Calculations on the ligand transfer F* + CH3COOH → CH3COO* + HF, which hands CH3COO to a top Zr atom (originally bonded to 6 F) on β-ZrF4 (100) surface (1.54 nm² cell) with r2SCAN+rVV10 (remark: the product has a lower form) yield an equilibrium length of the newly formed O-Zr bond in the optimized product structure of 2.05 angstrom.